DFT-r2SCAN predicts that a neutral Mo vacancy in TaW2Mo (Imm2) (36-atom cell, from the pure elements) has a formation enthalpy of 4.44 eV. SevenNet-l3i5 (machine-learned potential) predicts that GaTl2LiF6 (No. 164) has an elastic stiffness c11 of 41.46 GPa, an elastic stiffness c12 of 22.49 GPa, an elastic stiffness c13 of 5.99 GPa, an elastic stiffness c33 of 70.69 GPa and an elastic stiffness c44 of -3.23 GPa. DFT-PBEsol gives tungsten at the iron position (WFe) (site 4 of 5) in Ni2Pt3Fe7 (No. 10) (1-in-14 replacement) a D(E) averaged from about 0.4 eV below to about 0.4 eV above EF of 0.951 states/eV per atom, a spin polarization around the Fermi energy of -32.80 %, a total spin moment per cell of 37.03 μ_B and a largest local magnetic moment (spin contribution) of 2.759 μ_B. HSEsol predicts that lithium at the silver position (LiAg) in Ag2Pd9Nb (No. 123) (1-in-4 replacement) has a D(E) averaged from about 0.4 eV below to about 0.4 eV above EF of 0.515 states/eV per atom. DFT-r2SCAN predicts that RuCs2Cl4Br2 (No. 139) (remark: doubtful: the run may have ended in a false, metastable or unconverged electronic or spin state) has an elastic stiffness c44 of 8.33 GPa and a Γ-point frequency of the computational cell's topmost phonon branch of 336.4 cm^-1. DFT-PBEsol gives SnIrZr (No. 62) a calculated band gap of 0.00 eV. DFT-HSE06 gives sulfur at the tellurium position (STe) in ZnBe3Te4 (No. 215) (1-in-32 replacement) a substitution energy E_sub of -0.64 eV. MACE-MPA-0 (machine-learned potential) predicts that HfSc2Pt2Ag3 (Amm2) has an atomic volume of 19.4 A^3/atom. DFT-PBEsol predicts that palladium at the antimony position (PdSb) in enargite-type Cu3SbS4 (1-in-4 replacement) has a substitution energy E_sub of 0.31 eV. DFT-r2SCAN predicts that the (100) surface of La2Rh2In3 (C2/m) (4.7 Å film) has an average nearest-neighbor distance of 2.527 Å, a height difference between the highest and lowest nuclei in the film of 3.071 Å and a min. internuclear distance of 2.382 Å. DFT (LDA) gives Al2CuNi (No. 225) (remark: doubtful: it includes the strain energy of another functional's geometry) a formation energy from the elements of -0.47 eV per atom. DFT-r2SCAN gives titanium at the tungsten position (TiW) in scheelite-type barium tungstate (1-in-8 replacement) a total spin moment per cell of 2 μ_B and a largest local magnetic moment (spin contribution) of 0.445 μ_B.